oxygen at the coincidence-lattice interface of iridium (111) with the nitrogen-terminated (111) face of TiN, preferred site, area per solute 1.02 nm², surface cell ratio 16:13, relative rotation 13.9°, residual TiN strain 0.8% / 0.8% / r²SCAN (remark: an idealized interface, with no sites tried inside the TiN) / solute-to-nearest-Ir distance for the O solute 1.97 Å / solute-to-nearest-N distance for the O solute 2.57 Å / O solute charge from Bader analysis -0.85 e / O solute Voronoi volume 15.0 Å³